HfZrO4 (space group Pc), La on Hf's site next to W on Hf's site, polar orthorhombic phase, Hf and Zr in alternate (001) planes, charge -1, spin 1, about C1 symmetry, nucleus: Zr with 7 O at 2.01 to 2.34 Å, 3.44 Å from the atom with the most spin / PBEsol on HSE06 geometries (remark: not checked against measurements) / quadrupole interaction constant eQV_zz/h for zirconium-91 18.8 MHz